Relaxed structures from a DFT study of these cases:
- 1-hexene adsorbed on bare Cu(111)
- the reaction BuCHCH2 → C6H11* + H* (by C-H scission; BuCHCH2 = 1-hexene) on bare Cu(111)

They can include metastable forms and reference structures, such as a clean host or a free molecule. Learned potentials proposed many of the starting structures, and made any amorphous part.

A molecule (C6H12), relaxed in r2SCAN+rVV10:
18
C6H12
C -2.622 0.398 0.909
C -1.661 1.01 0.227
C -0.981 0.468 -0.987
C 0.534 0.317 -0.806
C 0.919 -0.726 0.235
C 2.426 -0.864 0.395
H -3.073 0.848 1.785
H -2.992 -0.576 0.609
H -1.313 1.985 0.565
H -1.42 -0.499 -1.254
H -1.165 1.144 -1.83
H 0.962 1.287 -0.524
H 0.984 0.053 -1.768
H 0.486 -1.691 -0.052
H 0.464 -0.465 1.195
H 2.897 -1.149 -0.549
H 2.873 0.081 0.713
H 2.684 -1.621 1.137
